Simulation summary

When the fluorine–calcium complex (F_i–Ca_Hf) in monoclinic hafnium(IV) oxide in #14 (charge -3, atom: F with 2 Hf at 2.20 to 2.21 Å, 7 O at 2.35 to 2.73 Å and 1 Ca at 2.47 Å, part of the defect) is calculated with r²SCAN, the F Bader charge q (ground state) is -0.80 e.

When an F atom (bonded to Al of the surface; one of 2 alike) of reacted XeF2 (split into Xe (on Al) and 2 × F (on Al)) on pristine AlN (10-10) facet (adsorption density 1.08 nm⁻²) is calculated with r²SCAN on r²SCAN+rVV10 geometries (remark: other products may be lower), the ground-state QTAIM charge of F is -0.86 e, the final-state Bader charge of F, including the core-hole charge is -0.01 e, the Bader electrons gained by the adsorbate upon core-hole creation (overestimates the charge transfer) is 0.12 and the initial-state ΔBE(F 1s) range across like atoms (max − min) is 0.07 eV.